Computed values

At the r2SCAN level, La$_{2}$NSb in P2$_{1}$/m, monoclinic shows a shear modulus μ of 28 GPa and an E of 73 GPa.
At the r2SCAN level, BaOTeZn in P6$_{3}$mc, hexagonal shows a shear modulus μ of 24 GPa and an E of 61 GPa.
According to r2SCAN, NTaTi in P3m1, trigonal has a shear modulus μ of 133 GPa and an E of 339 GPa.
At the PBEsol level, O$_{2}$Zr$_{5}$ in C2/c, monoclinic shows a shear modulus μ of 78 GPa and an E of 199 GPa.